Simulation summary

Cl in C2/m; r2SCAN-L; calculated VBM–CBM gap: 1.71 eV
RuO4 in C2/c, No. 15; DSH; calculated minimum direct band gap: 5.758 eV
Al7GaP2As6 in Pm, No. 6; HSE06 hybrid DFT; calculated minimum direct band gap: 2.113 eV
ReV3S6Se2 in Imm2, No. 44; PBEsol+DMFT; max. long-lived d moment (PM state): 0.527 μ_B; maximum short-time (τ = 0) d-shell moment: 1.848 μ_B; quasiparticle mass enhancement factor m*/m_b: 1.501
PbSnLa4O10 in P2/m, No. 10, +3% uniaxial strain along [010]; B3LYP; calculated minimum direct band gap: 2.957 eV
Mn2Ti7 in C2/m, No. 12, -0.8% biaxial strain in the (001) plane; r2SCAN meta-GGA; mean density of states in a window of roughly ±0.2 eV centred on E_F: 0.905 states/eV per atom; strain energy: 1.796 meV per atom; mean in-plane stress σ_∥ (positive = tensile): -2.197 GPa
VAu2BaSe4 in I222, No. 23, no spin; r2SCAN meta-GGA (remark: doubtful: it includes the strain energy of another functional's geometry); energy difference E − E_FM (reference initialized as FM): 412.4 meV per V atom
Sn2MoS2Se4 in P3m1, No. 156, at 1.5 GPa; r2SCAN+rVV10; volume per atom: 22.3 Å³/atom
AlNb2Mo in Immm; RPA@r2SCAN; E_f: -0.14 eV per atom
Li2RbAsCl6 in R-3, No. 148; mBEEF; volume per atom: 27.7 Å³/atom
Co2AlCu in P4mm; HISS; calculated VBM–CBM gap: 0.00 eV
Sb4Te4Se3S in P1, No. 1, -2% uniaxial strain along [010]; HSE12s; calculated VBM–CBM gap: 0.00 eV
CuGaSe2 in Ibam; rev-vdW-DF2; electron band mass: 0.43 m_e
ScBr2I in P63/mmc, No. 194; HSE06 hybrid DFT; mean density of states in a window of roughly ±0.2 eV centred on E_F: 0.488 states/eV per atom
LaRuGe3 in I4mm, on the lattice of LaFeGe3; DFT (PBEsol); mean density of states in a window of roughly ±0.2 eV centred on E_F: 0.356 states/eV per atom
InSbGeTe4, 2D sheet; DFT (PBEsol) (remark: doubtful); CBM depth below vacuum: 4.41 eV
In2Rb2As2O in C2/m, No. 12; DFT (PBEsol); E_f: -0.75 eV per atom
CuCo5Ni2 in Cmmm, No. 65; DFT-LDA; E_MCA/V (easy axis positive): 0.581 MJ/m³; atomic orbital magnetic moment (most magnetic element): 0.076 μ_B; Voigt-Reuss-Hill Poisson ratio ν_VRH: 0.295; polycrystalline P-wave velocity: 6.522 km s⁻¹; v_t (polycrystal): 3.517 km s⁻¹; elastic Debye temperature θ_D: 540.1 K
Co3MoSi4 in R3, No. 146, +1% biaxial strain in the (0001) plane; PET-OMat-S (machine-learned potential); volume per atom: 12.2 Å³/atom
InGa4P4Sb in Imm2, -2% biaxial strain in the (001) plane; HSE06 hybrid DFT; volume per atom: 22.3 Å³/atom
Cu2YO4 in I41/a, No. 88, +1.5% biaxial strain in the (001) plane; DFT (PBEsol); volume per atom: 10.9 Å³/atom
CrAgLiO4 in I-4, No. 82, +3.6% uniaxial strain along [001], other dimensions held; HSE06 hybrid DFT; calculated minimum direct band gap: 3.416 eV; median optical transition energy: 7.632 eV; strain energy: 2.992 meV per atom; uniaxial stress (tension positive): 2.033 GPa
Fe4Ti3Si in Im-3m, at 5 GPa; r2SCAN meta-GGA; volume per atom: 11.7 Å³/atom
chalcopyrite-type ZnGeP2, +1% uniaxial strain along [110]; HSE06 hybrid DFT; unit-cell parameter a: 5.498 angstrom; cell length c: 10.69 angstrom; ρ_calc: 4.110 g/cm³; mean nearest-neighbour (NN) spacing: 2.343 angstrom; shortest bond length from Zn to its first coordination sphere: 2.381 angstrom; maximum first-shell Zn–neighbour separation r_max: 2.390 angstrom; vs measured: unstrained ZnGeP2 (chalcopyrite, I-42d): a = 5.465, c = 10.708 Å (single crystal), density = 4.18 g/cm³ (298 K, X-ray)